First-principles data

PET-OMat-S (machine-learned potential) run on Sn2Cu3Ni3 (space group #25), ε_biax = +3% in the (100) plane finished: strain energy Es = 14.20 meV per atom, half-trace of the in-plane stress tensor (compression negative) = 5.022 GPa
PET-OMat-S (machine-learned potential) run on cobalt aluminate spinel, +3.6% biaxial strain parallel to (001), zero out-of-plane strain finished: strain energy Es = 30.26 meV per atom, half-trace of the in-plane stress tensor (compression negative) = 12.74 GPa
PBEsol run on Ga2AlP3 (space group P3m1), +2.4% biaxial strain in the (0001) plane finished: strain energy Es = 13.45 meV per atom, half-trace of the in-plane stress tensor (compression negative) = 4.276 GPa
GFN1-xTB (tight binding) run on Ga2In2P3As (space group #160), ε = +3% along [0001], all other strain components zero finished: strain energy Es = 8.568 meV per atom, uniaxial normal stress (compression negative) = 3.680 GPa
PBE+D3(BJ) run on platinum disulfide (PtS2) (space group #164), ε = +3% along [1-100], all other strain components zero finished: strain energy Es = 10.60 meV per atom, uniaxial normal stress (compression negative) = 6.520 GPa
PET-OMAD-S (machine-learned potential) run on PtPdSi2 (space group Pmn21), +1% biaxial strain in the (010) plane finished: strain energy Es = 2.032 meV per atom, half-trace of the in-plane stress tensor (compression negative) = 2.180 GPa
PET-MAD-S 1.6+D3(BJ) (machine-learned potential) run on NaH4N3C3O4 (space group #2), uniaxial strain ε = +1% along [001] finished: strain energy Es = 0.252 meV per atom, uniaxial normal stress (compression negative) = 0.818 GPa
PET-OMat-S (machine-learned potential) run on BaSrBi (space group Imm2), -1.2% biaxial strain in the (100) plane finished: strain energy Es = 2.162 meV per atom, half-trace of the in-plane stress tensor (compression negative) = -0.688 GPa
MACE-MPA-0 (machine-learned potential) run on AlGa6Sb7 (space group #44), +1% biaxial strain parallel to (001), zero out-of-plane strain finished: strain energy Es = 2.000 meV per atom, half-trace of the in-plane stress tensor (compression negative) = 1.051 GPa
PBE run on Cd2Zn3MgO6 (space group #8), +2% biaxial strain parallel to (100), zero out-of-plane strain (remark: doubtful) finished: strain energy Es = 7.528 meV per atom
SCAN run on Co3Ti3GeSi2 (space group #189), uniaxial strain ε = +2% along [1-100] (remark: doubtful) finished: strain energy Es = 2.715 meV per atom, uniaxial normal stress (compression negative) = 4.130 GPa
MACE-MPA-0 (machine-learned potential) run on Zr3Ti4N7 (space group R3m), +3% uniaxial strain along [0001], other dimensions held finished: strain energy Es = 12.13 meV per atom, uniaxial normal stress (compression negative) = 11.74 GPa
PET-OMat-S (machine-learned potential) run on InAgTi2 (space group #99), uniaxial strain ε = +2% along [100] finished: strain energy Es = 0.286 meV per atom, uniaxial normal stress (compression negative) = 0.288 GPa
rev-vdW-DF2 run on magnesium metastannate (MgSnO3) (space group #160), ε_biax = +1% in the (0001) plane finished: strain energy Es = 2.909 meV per atom, half-trace of the in-plane stress tensor (compression negative) = 3.383 GPa
PBE+D3 run on K3CsCl4 (space group #221), ε_biax = +1.6% in the (001) plane (remark: doubtful) finished: strain energy Es = 3.091 meV per atom, half-trace of the in-plane stress tensor (compression negative) = 0.944 GPa
GFN1-xTB (tight binding) run on beta-Ga2O3 (space group C2/m), -2% biaxial strain in the (100) plane finished: strain energy Es = 4.506 meV per atom, half-trace of the in-plane stress tensor (compression negative) = -3.291 GPa